Computed values

We ran LAK on an ultrathin sheet of Ga4TeSeS2 and found that its effective mass of electrons is 0.22 m₀.